{"compound": "Ag2ZnAsSeS3", "space_group": "Cc", "method": "WC", "remark": "doubtful: it includes the strain energy of another functional's geometry", "E_form [eV/atom]": -0.15}
{"compound": "Nb2RuAg3", "space_group": "P6_3/mmc, No. 194", "method": "mBEEF", "E_form [eV/atom]": 0.50}
{"compound": "Os3Pd4", "space_group": "C2/m", "method": "DFT-LDA", "remark": "doubtful: it includes the strain energy of another functional's geometry", "E_form [eV/atom]": 0.18}
{"compound": "SrYMg4Co2", "space_group": "Amm2, No. 38", "method": "DFT-LDA", "remark": "doubtful: it includes the strain energy of another functional's geometry", "E_form [eV/atom]": 0.06}
{"compound": "Co4Rh", "space_group": "I4/m, No. 87", "method": "r²SCAN", "E_form [eV/atom]": -0.01}
{"compound": "TiVNb2S8", "space_group": "P-3m1, No. 164", "method": "DFT-LDA", "remark": "doubtful: it includes the strain energy of another functional's geometry", "E_form [eV/atom]": -1.18}
{"compound": "MnNi6Ga", "space_group": "P-6m2", "method": "GGA-PBEsol", "E_form [eV/atom]": -0.17}
{"compound": "SrCa3Rh2Ag2N2", "space_group": "Fmmm, No. 69", "method": "TPSS", "remark": "doubtful: it includes the strain energy of another functional's geometry", "E_form [eV/atom]": -0.48}
{"compound": "AgCu3Ga3", "space_group": "I4mm, No. 107", "method": "MACE-MPA-0 (machine-learned potential)", "E_form [eV/atom]": -0.02}
{"compound": "Rh7Zn", "space_group": "Fm-3m, No. 225", "method": "GGA-PBEsol", "E_form [eV/atom]": -0.07}
{"compound": "Y3Pd3Zn2Cd", "space_group": "Amm2, No. 38", "method": "PET-OMat-S (machine-learned potential)", "E_form [eV/atom]": -0.75}
{"compound": "TaNbW4Mo2", "space_group": "P-4m2", "method": "GGA-PBEsol", "E_form [eV/atom]": -0.10}
{"compound": "CCl3F3Sn", "space_group": "C2/m, No. 12", "method": "PET-MAD-S 1.6+D3(BJ) (machine-learned potential)", "E_form [eV/atom]": -1.38}
{"compound": "Gd3Ag3Si2Ge", "space_group": "P-62m, No. 189", "method": "PET-OMat-S (machine-learned potential)", "E_form [eV/atom]": -0.59}
{"compound": "Mn5Ni", "space_group": "P-62m, No. 189", "method": "GGA-PBEsol", "E_form [eV/atom]": -0.05}
{"compound": "InZrCu4", "space_group": "F-43m, No. 216", "method": "AM05", "remark": "doubtful: it includes the strain energy of another functional's geometry", "E_form [eV/atom]": -0.16}